La2MgNiO6 (R-3)
functional: r2SCAN+U
atomic volume: 11.4 Å³ per atom

BaSnF6 (No. 148), (14-50) surface plane
functional: r2SCAN+rVV10
surface energy γ: 0.49 J/m^2

LaSnF7 (No. 14)
functional: DFT-r2SCAN
bulk elastic modulus: 39 GPa

RbNaPbO3 (No. 63)
functional: HSEsol
calculated smallest direct gap: 2.57 eV
density: 5.85 g/cm³
signed distance to the hull of all other phases (positive above): 40 meV per atom

In3AlP4 (No. 215)
functional: DFT-HSE06
atomic volume: 24.3 Å³ per atom

ZrRhSn (P-62c)
functional: DFT-r2SCAN
formation energy from the elements: -0.84 eV/atom

Ca2ZnN2 (No. 139)
functional: AFQMC on cohesion (with the RPA's size correction)
AFQMC cohesive energy: 3.72 eV/atom
relative correlation contribution to the cohesive energy: 53 %

Ru3Pt (No. 187)
functional: DFT-r2SCAN
formation energy from the elements: 0.00 eV/atom

Sr2NiRh (No. 160)
functional: PBEsol, harmonic
lowest Γ-point optical phonon frequency (PBEsol, negative if imaginary): 76 cm⁻¹
ω_max(Γ) (PBEsol, no NAC): 234 cm⁻¹
PBEsol frequency of the softest cell-doubling mode (negative values denote imaginary modes): 11 cm⁻¹
PBEsol minimum phonon frequency ω_min (negative if imaginary, otherwise set to 0): 0 cm⁻¹
maximum phonon frequency (PBEsol): 244 cm⁻¹
PBEsol mean phonon frequency ⟨ω⟩: 124 cm⁻¹

LuVO3 perovskite
functional: r2SCAN+U
atomic volume: 10.9 Å³ per atom

Gd2CoAl4Sn2 (No. 139)
functional: DFT-r2SCAN
atomic volume: 20.6 Å³ per atom

HgAsP (No. 24)
functional: DFT-r2SCAN
atomic volume: 24.2 Å³ per atom